First-principles data

PBEsol on r2SCAN+rVV10 geometries run on 8-cation-layer unsupported (100) slab of anatase TiO2 (space group I41/amd), 2×1 cell, with 4 × (O replaced by NH) on each face per 72 Å² cell (remark: not checked against measurements; sensitive to the arrangement of H) finished: magnitude of the difference between its faces' vacuum levels = 0.00 eV
LDA on r2SCAN+rVV10 geometries run on a free-standing (11-20) film of 10 cation layers cut from wurtzite (P63mc) GaN, with 4 H2O taken up on each face per 29 Å² cell (remark: not checked against measurements; some molecules are loosely bound and turn easily; sensitive to the arrangement of H) finished: magnitude of the difference between its faces' vacuum levels = 0.01 eV
PBEsol on r2SCAN+rVV10 geometries run on a free-standing (110) film of 6 cation layers cut from tetragonal (P42/nmc) HfO2, indexed on a 3.6 × 3.6 × 5.2 Å cell, with 2 H2O taken up on each face per 26 Å² cell (remark: not checked against measurements; it may have no barrier to the lower form; sensitive to the arrangement of H; only metastable) finished: magnitude of the difference between its faces' vacuum levels = 0.00 eV
HSE06 on r2SCAN+rVV10 geometries run on free-standing (001) slab of nonpolar orthorhombic (Pbcn) Hf0.5Zr0.5O2 with 6 cation layers, indexed on a 5.0 × 5.7 × 5.2 Å cell, Hf and Zr in alternate planes, with 2 H2O taken up on each face per 28 Å² cell (remark: not checked against measurements; sensitive to the arrangement of H) finished: magnitude of the difference between its faces' vacuum levels = 0.01 eV, change in ionisation energy from the bare film (from the bulk band edge, mean of both faces) = -0.44 eV
r2SCAN+rVV10 run on (100)-oriented freestanding β-Ga2O3 (C2/m) film 6 cation layers thick, indexed on a 12.2 × 3.0 × 5.8 Å cell, 2×1 cell, with 1 NH3 taken up on each face per 35 Å² cell (remark: not checked against measurements; sensitive to the arrangement of H) finished: magnitude of the difference between its faces' vacuum levels = 0.00 eV, change in ionisation energy from the bare film (from the bulk band edge, mean of both faces) = -2.64 eV
HSE06 on r2SCAN+rVV10 geometries run on freestanding (001)-oriented monoclinic ZrO2 (P21/c) thin film with a thickness of 6 cation layers, with 2 H2O taken up on each face per 27 Å² cell (remark: not checked against measurements; sensitive to the arrangement of H) finished: magnitude of the difference between its faces' vacuum levels = 0.01 eV, change in ionisation energy from the bare film (from the bulk band edge, mean of both faces) = -1.24 eV
r2SCAN+rVV10 run on free-standing rutile (P42/mnm) GeO2(110) slab with 4 cation layers, 2×1 cell, with 1 NH3 taken up on each face per 36 Å² cell (remark: not checked against measurements; sensitive to the arrangement of H) finished: magnitude of the difference between its faces' vacuum levels = 0.00 eV, change in ionisation energy from the bare film (from the bulk band edge, mean of both faces) = -2.66 eV
r2SCAN on r2SCAN+rVV10 geometries run on free-standing α-Al2O3 in the corundum structure (R-3c, (10-10) slab, thickness = 12 cation layers), indexed on a 4.8 × 4.8 × 13.0 Å cell, with 6 HF taken up on each face per 62 Å² cell (remark: not checked against measurements; sensitive to the arrangement of H) finished: magnitude of the difference between its faces' vacuum levels = 0.00 eV